DFT results

Crystal & Case & Method & Remark & Reaction energy per molecule, averaged over the layer [eV] & Reaction energy for re-adsorption of the most weakly bound molecule [eV] \\
\hline
amorphous Al$_{2}$O$_{3}$ with 7.2 OH/nm² & full inhibitor layer of iodoethane (bound by EtI + H* → C2H5* + HI), 1.11 nm² cell, 4.5 molecules per nm² & r2SCAN+rVV10 & this method missed its lab check on layers' densities and losses; one patch of a glass that a learned potential made; the full layer is unfavourable at 200 °C and 100 Pa; the slab has a lower form & 0.35 & 0.39 \\
Cu$_{2}$O(100) with bridging OH at an areal density of 5.6/nm², standing in for copper's native oxide & full inhibitor layer of acetic acid (bound by AcOH + OH* → C2H3O2* + H2O), 1.43 nm² cell, 5.6 molecules per nm² & r2SCAN+rVV10 & this method missed its lab check on layers' densities and losses & -0.23 & -0.09 \\
clean (110) facet of W & full inhibitor layer of methanethiol (bound by MeSH → CH3S* + ½ H2), 1.48 nm² cell, 8.1 molecules per nm² & rev-vdW-DF2//r2SCAN+rVV10 & r2SCAN+rVV10 missed its lab check on layers' densities and losses; its electronic state is in doubt & -1.88 & -0.86 \\
clean (110) facet of Mo & full inhibitor layer of CF3C2H4SH (bound by CF3C2H4SH → C3H4SF3* + ½ H2), 1.54 nm² cell, 5.9 molecules per nm² & rev-vdW-DF2//r2SCAN+rVV10 & r2SCAN+rVV10 missed its lab check on layers' densities and losses; its electronic state is in doubt & -2.33 & -1.88 \\